Calculated properties

PdPtTe4 (space group P21/c), (001)-oriented surface, 9.9 Å thick film
functional: HSE03
remark: doubtful: the step to a band edge, which was taken from another method's bands, may not hold here
computed band-gap energy: 0.00 eV

Cd2MgS3 (space group Pmn21), (100)-oriented surface, 4.1 Å thick film
functional: HSE06@PBE
computed band-gap energy: 3.50 eV

RuTi, (110) film, about 9 Å thick
functional: DFT (LDA)
computed band-gap energy: 0.00 eV

Al3CuCo (space group P3m1), (11-20)-oriented surface, 4.0 Å thick film
functional: DFT-PBEsol
computed band-gap energy: 0.00 eV